At the ωB97M-V//r2SCAN+rVV10 level, the reaction Al(CH3COO)* + F* + CH3COOH(g) → Al(CH3COO)2* + HF(g) at a top Al atom (originally bonded to 3 F and 3 O) on surface-fluorinated α-Al2O3(0001), 10.2 F nm⁻² (after surface restructuring, in a cell of 1.37 nm²) (remark: not checked against measurements; the surface has many rebuilt forms, and lower ones may exist) shows a ΔE of ligand uptake of -0.61 eV. According to HSE06-D3(BJ)//r2SCAN+rVV10, the reaction Mn* + Cl* + H2O(g) → Mn(OH)* + HCl(g) at a top Mn atom (originally bonded to 5 Cl) on MnCl2 surface with (10-14) orientation (in-plane supercell area: 1.58 nm2) (remark: not checked against measurements) has a ΔE of ligand uptake of 0.46 eV. According to HSE06-D3(BJ)//r2SCAN+rVV10, the reaction Zr* + F* + Si(CH3)3(OCH3)(g) → Zr(OCH3)* + SiF(CH3)3(g) at a top Zr atom (originally bonded to 6 F; already out on the surface, 6.4 Å from its lattice site) on F-terminated m-ZrO2(-111) (18.0 F nm⁻²) (after surface restructuring, in a cell of 1.33 nm²) (remark: not checked against measurements; includes a rearrangement of the surface; the surface has many rebuilt forms, and lower ones may exist; the surface is metastable, as it has a lower form) has a ΔE of ligand uptake of -0.21 eV. At the RPBE//r2SCAN+rVV10 level, the reaction FeCl* + F* + HCl(g) → FeCl2* + HF(g) at a top Fe atom (originally bonded to 5 F) on FeF3(01-12) at its fivefold site (1.33 nm² cell) (remark: not checked against measurements; a state may be metastable) shows a ΔE of ligand uptake of 0.60 eV. According to RPBE//r2SCAN+rVV10, the reaction Ti(Me2amd)2* + H(Me2amd)(g) → Ti(Me2amd)3* + H* (on O) (Me2amd = N,N'-dimethylacetamidinate) at a top Ti atom (originally bonded to 5 O) on pristine rutile TiO2(110) (in-plane supercell area: 1.15 nm2) (remark: not checked against measurements; a state may be metastable; crowded by its periodic images; sensitive to the slab's thickness) has a ΔE of ligand uptake of 1.34 eV. At the ωB97M-V//r2SCAN+rVV10 level, the reaction Sc* + F* + HI(g) → ScI* + HF(g) at a top Sc atom (originally bonded to 6 F) on ScF3(100) surface at a six-coordinate site (in-plane supercell area: 1.62 nm2) (remark: not checked against measurements) shows a ΔE of ligand uptake of -0.05 eV. At the r2SCAN+rVV10 level, the reaction Hf(OH)* + F* + H2O(g) → Hf(OH)2* + HF(g) at a top Hf atom (originally bonded to 6 F) on HfF4 surface with (100) orientation (in-plane supercell area: 1.52 nm2) (remark: not checked against measurements) shows a ΔE of ligand uptake of 0.29 eV. According to HSE06-D3(BJ)//r2SCAN+rVV10, the reaction Ga* + F* + Si(CH3)3(OCH3)(g) → Ga(OCH3)* + SiF(CH3)3(g) at a top Ga atom (originally bonded to 3 N and 3 F) on (0001) surface of GaN with an F : top-Ga ratio of 3 : 4 (in-plane supercell area: 1.40 nm2) (remark: not checked against measurements; the polar slab has an unscreened field) has a ΔE of ligand uptake of -0.90 eV.